Computed values

Compound; Symmetry; System; Functional; Remark; Result
Zr3TaSe8; -; phosphorus substitutional on selenium (site 4 of 4) in a sheet, 4.17% P; r²SCAN+SOC; -; electron work function 5.1 eV
AgIn3As2S2; P-4m2, tetragonal; selenium substitutional on arsenic, 1 in 8; hybrid DFT (HSE06); -; "theoretical max. energy gap near EF 0.453 eV; theoretical HOMO-LUMO gap 0.000 eV"
α-lead dioxide; -; gallium substitutional on lead, 1 in 8; r²SCAN+rVV10; -; theoretical HOMO-LUMO gap 0.000 eV
GaAl5As4Sb2; P3m1; -; DFT (r2SCAN); -; "a 4.120 Å; c 20.40 Å"
sodium trithiophosphate (Na3POS3); Cmc2_1, orthorhombic; selenium substitutional on oxygen, 1 in 4; SCAN+rVV10; -; "theoretical max. energy gap near EF 2.645 eV; theoretical HOMO-LUMO gap 2.645 eV"
Ti3CoAl8; P2/m, monoclinic; neutral vacancy on the aluminum sublattice (site 3 of 5), 24-atom cell, from the pure elements; DFT (LDA); doubtful: it includes the strain energy of another functional's geometry; E_form 2.2 eV
Cs3K3Te2SSe3; R3; -; SCAN; -; theoretical band gap 1.1 eV
Ca2BiS; R-3m, rhombohedral; (11-20) surface, 6.0 Å film; DFT (r2SCAN); doubtful; DOS near EF (about ±0.2 eV) 0.441 states/eV per atom